Computed values

- vapor-phase conversion of IrCl3 into Ir(C2H5)Cl3I via CH3CH2I oxidative addition: transition-state theory with Eckart tunneling on PW6B95-D3(BJ)//ωB97X-D3(BJ) (remark: the same calculation in ωB97M-V missed its lab check on rates; part of the path wasn't followed, so the barrier may be higher; needs a change of spin, so may be far slower; another path, which needs no crossing of spins, may set the rate; overstated, as the saddle lies below the reactants; may be far slower at low pressure; strong spin-orbit coupling is left out; backside and radical paths weren't searched) log10 of the HPL rate coefficient (cm³ molecule⁻¹ s⁻¹) on the singlet PES at 100 °C -13.1, log10 of the HPL rate coefficient (cm³ molecule⁻¹ s⁻¹) on the singlet PES at 200 °C -13.7, log10 of the HPL rate coefficient (cm³ molecule⁻¹ s⁻¹) on the singlet PES at 300 °C -14.1, log10 of the HPL rate coefficient (cm³ molecule⁻¹ s⁻¹) on the singlet PES at 400 °C -14.3